DFT results

At the harmonic transition-state theory on rev-vdW-DF2 level, WO(CH$_{3}$)F$_{3}$(ads) → WOF$_{3}$(ads) + CH$_{3}$(ads) on W(110) (remark: this method missed its lab check on barriers) shows a log10(k$_{1}$/s⁻¹), forward step, T = 200 °C of 8.0, a log10(k$_{1}$/s⁻¹), forward step, T = 300 °C of 9.0, a log10(k$_{1}$/s⁻¹), forward step, T = 400 °C of 9.7 and a 300 °C reverse rate constant per site at unit coverages, log10(k/s⁻¹) of -1.0.

At the r2SCAN+rVV10 level, GaCl$_{3}$ on θ = 0.25 ML O (hcp hollows, 2×2) on Ru(0001) (adsorbed without dissociation, 0.99/nm²) (remark: at best metastable, as a reacted form is lower in r2SCAN+rVV10) shows a shortest bond from adsorbate Cl to surface Ru of 2.48 angstrom, a shortest bond from adsorbate Ga to surface O of 1.90 angstrom and a largest Ga-Cl bond length change upon adsorption of 0.187 angstrom.

According to RPBE//r2SCAN+rVV10, the reaction La* + 3 F* + SiH4(g) → La vacancy + LaHF2(g) + SiH3F(g) at a top La atom (originally bonded to 9 F) on LaF3(0001) (1.33 nm² cell) (remark: r2SCAN+rVV10 missed its lab check on which materials etch) has an overall reaction energy per atom removed of 4.47 eV.

At the PBEsol on rescaled r2SCAN geometries level, Au in Fm$\bar{3}$m, cubic (remark: not checked against measurements) shows a ballistic conductance per cross-sectional area of the bulk crystal for [1$\bar{1}$0] transport at 300 K of 0.918 ×10¹⁵ S/m².